cubic Ir3Cr (Pm-3m), Pt atom occupying a Cr lattice site (PtCr), Pt doping level: 25% by LDA => electronic density of states near the Fermi level (within about 0.4 eV) 0.938 states/eV per atom, spin polarization ratio near the Fermi energy 10.38 %, total magnetic moment per cell 2.288 μ_B, max. atomic spin moment ms 1.074 μ_B
hexagonal HfSe (P63/mmc) by r2SCAN+SOC => electronic density of states near the Fermi level (within about 0.4 eV) 0.318 states/eV per atom
orthorhombic CoNbGe (Pnma) by vdW-DF3-opt1 => electronic density of states near the Fermi level (within about 0.4 eV) 0.624 states/eV per atom
orthorhombic IrCo5Ti6 (Immm) by PBEsol => electronic density of states near the Fermi level (within about 0.4 eV) 1.067 states/eV per atom, spin polarization ratio near the Fermi energy 16.50 %, max. atomic spin moment ms 0.952 μ_B
BaCuSi (P213), neutral Si vacancy, 24-atom cell by rev-vdW-DF2 => electronic density of states near the Fermi level (within about 0.4 eV) 0.513 states/eV per atom
cubic GaZnCoRh (F-43m), Pb atom occupying a Ga lattice site (PbGa), 1-in-8 replacement by r2SCAN => electronic density of states near the Fermi level (within about 0.4 eV) 0.445 states/eV per atom
SnGeTe3 (P-31m), neutral Sn-on-Ge antisite, 30-atom cell by HSE06 => electronic density of states near the Fermi level (within about 0.4 eV) 0.285 states/eV per atom
tetragonal CmCdO2 (P4/mmm) by HSE06 (remark: doubtful) => electronic density of states near the Fermi level (within about 0.4 eV) 0.243 states/eV per atom, spin polarization ratio near the Fermi energy 3.15 %
MgTaOs2 (P4/mmm) by vdW-DF-cx => electronic density of states near the Fermi level (within about 0.4 eV) 0.633 states/eV per atom
Ru3Ge7 (Im-3m) by r2SCAN => electronic density of states near the Fermi level (within about 0.4 eV) 0.428 states/eV per atom
tetragonal Al4GaAg3Ba2 (P-4m2), Cu atom occupying an Ag lattice site (CuAg) (5-fold site), Cu doping level: 16.7% by PBEsol (remark: doubtful: this method may have relaxed the cell to another structure than the given one) => electronic density of states near the Fermi level (within about 0.4 eV) 0.582 states/eV per atom
orthorhombic Pt5V3 (Amm2) by BEEF-vdW => electronic density of states near the Fermi level (within about 0.4 eV) 1.034 states/eV per atom
tetragonal Ni5V4 (I4/mmm) by r2SCAN => electronic density of states near the Fermi level (within about 0.4 eV) 1.133 states/eV per atom
La2Cu2P3 (P-1) by HSE06 => electronic density of states near the Fermi level (within about 0.4 eV) 0.049 states/eV per atom
monoclinic Sn6InCu3Au2 (Cm), neutral Cu-site vacancy (VCu) (next to 1 Au, 1 Cu and 6 Sn), 36-atom supercell by PBEsol => electronic density of states near the Fermi level (within about 0.4 eV) 0.360 states/eV per atom
trigonal AlAg (P-3) by EV93 => electronic density of states near the Fermi level (within about 0.4 eV) 0.210 states/eV per atom